Simulation summary

- YNi4PSe4 (R-3m): r²SCAN+rVV10 (remark: the magnetic order is undecided) largest atomic moment 0.05 μB, magnetisation 0.01 T, size of the spin polarisation at Fermi level 13 %, lead of parallel spins over the best other order 0.0 meV per magnetic atom
- CaTi5Ag (P6/mmm): r2SCAN meta-GGA volume 19.8 Å³/atom
- SrGePN3 (P3121): r2SCAN meta-GGA net moment 0.00 μB/atom
- CmFe3Si2 (P6/mmm): r2SCAN meta-GGA largest atomic moment 6.82 μB, magnetisation 0.00 T, size of the spin polarisation at Fermi level 0.00 %, lead of parallel spins over the best other order -18 meV per magnetic atom